Task: estimate the HSE06 result for Zr replacing Mg in magnesium monoxide (Q = 0, spin-1 state, approximately tetragonal D_4h symmetry).
Answer: total net spin on magnesium atoms 0.18 electrons, total net spin on oxygen atoms 0.51 electrons and total net spin on zirconium atoms 1.31 electrons